Computed values

compound	space group	case	theory	remark	result
BaPbI	R-3m, rhombohedral	two-dimensional structure, 2L	HSE06+D3(BJ)	doubtful	work function 4.6 eV
Sc3Zr2Co2(001)	C2/m, monoclinic	t_film = 7.4 Å	DFT (r2SCAN)	-	mean distance to the nearest neighbour 2.480 Å; distance between the film's outermost nuclei 6.282 Å; shortest distance between two atoms 2.414 Å
ZrTiSe2Te2	-	two-dimensional structure	hybrid DFT (HSE06)	-	electron affinity 5.0 eV
V4Cr	R-3m, rhombohedral	neutral Cr vacancy defect (Va_Cr), calculated in a cell of 35 atoms	DFT (PBEsol)	-	density of states within about 0.4 eV of the Fermi level 1.306 states/eV per atom
Y2PdGe(010)	Amm2, orthorhombic	t_film = 5.8 Å	DFT (r2SCAN)	-	work function 3.6 eV
Cr2GaC	R3m	(11-20) surface, 4.2 Å film	PET-OMat-S (machine-learned potential)	-	surface energy 2.4 J/m2
Ba2Pd6CuP(10-10)	R-3m, rhombohedral	t_film = 7.8 Å	DFT (PBEsol)	-	work function 3.7 eV
GaAl2N3(100)	C2/m, monoclinic	t_film = 6.2 Å	DFT (r2SCAN)	-	ionization energy 4.8 eV
Cu2O	P43212	(101) surface, 7.0 Å film	DFT (PBEsol)	doubtful: the cells may differ in a second way, such as a distortion that only some of them made, so their differences needn't come from the stated change	surface energy 0.2 J/m2
La2Ir4Sn3Ge	P-4m2, tetragonal	neutral Sn-on-Ir antisite (SnIr) (site 1 of 3), calculated in a cell of 30 atoms	r²SCAN+SOC	-	density of states within about 0.4 eV of the Fermi level 0.536 states/eV per atom
MgCu4Sn-type MgLaNi4	-	-	SCAN	-	density of states within about 0.4 eV of the Fermi level 0.808 states/eV per atom
PdNiTe	Pnma, orthorhombic	-	DFT (r2SCAN)	-	formation energy -0.2 eV/atom